Simulation summary

clean MgO(100), ligand transfer O* + SOBr2 → O-SOBr* + Br*, which hands Br to a top Mg atom (originally bonded to 5 O), 1.41 nm² cell
functional: r²SCAN+rVV10
remark: the ligand ends on another atom
bromine-magnesium distance in the product between the atoms that were meant to bond: 4.73 Å
d_S-O (new bond, product): 1.58 Å